According to HSE12s, CrB-type ScSi [Cmcm] has a theoretical band gap of 0.00 eV. Experimentally, ScSi (Cmcm) has a band gap of 0 eV (metallic, no gap).
According to OFR2, Ag4SnSb [P4mm] has an atomic volume of 20.1 Å³/atom.
According to PET-OMat-S (machine-learned potential), tetragonal CsNa2SbSe4 [I-42m] has an atomic volume of 35.3 Å³/atom.
According to r2SCAN, HgAl2O4 [P-42m] has a conduction-band effective mass of 0.32 m_0.